DFT results

Task: estimate the r²SCAN+rVV10 result for hexagonal KCs2Sb (space group P63/mmc) (temperature: 300).
Answer: κL along the highest-κ direction at 300 K (r2SCAN, BTE) 0.66 W/mK, isotropic average of the lattice thermal conductivity tensor at 300 K without isotopic disorder (phonon Boltzmann equation, r2SCAN meta-GGA) 0.58 W/mK, four-phonon (4ph) share of scattering among the phonons responsible for heat transport at 300 K from the Peierls–Boltzmann equation in r2SCAN 14.9 %, Λ50 at 300 K (phonon BTE, r2SCAN) 11.4 nm, r2SCAN-BTE κl ∥ a at 300 K 0.53 W/mK and lattice thermal conductivity along the b axis at 300 K (BTE, r2SCAN) 0.53 W/mK

Q: What does r2SCAN give for trigonal AlSi3C3N (space group P3m1) (temperature: 300)?
A: The κL along the highest-κ direction at 300 K (r2SCAN, BTE) is 347.11 W/mK, the isotropic average of the lattice thermal conductivity tensor at 300 K without isotopic disorder (phonon Boltzmann equation, r2SCAN meta-GGA) is 325.78 W/mK, the four-phonon (4ph) share of scattering among the phonons responsible for heat transport at 300 K from the Peierls–Boltzmann equation in r2SCAN is 1.3 %, the Λ50 at 300 K (phonon BTE, r2SCAN) is 506.9 nm, the r2SCAN-BTE κl ∥ a at 300 K is 347.11 W/mK and the lattice thermal conductivity along the b axis at 300 K (BTE, r2SCAN) is 347.11 W/mK.